compound, system, theory, remark, vertical level above valence band of Si (charge -1 to -2) [eV], relaxation energy after the vertical transition (charge -1 to -2) [eV], vertical level above valence band of Si (charge -2 to -1) [eV], relaxation energy after the vertical transition (charge -2 to -1) [eV], mass-weighted displacement ΔQ between the charge states (-1/-2) [amu^½ Å]
Si vacancy near the interface of SiO2 on Si(001) under 1.5% biaxial compression, "2.1 Å into the Si from interface 1, at a site bonded to 4 Si", HSE06 hybrid DFT, one site in one model; this method missed its lab check, 1.22, 0.28, 0.64, 0.31, 2.7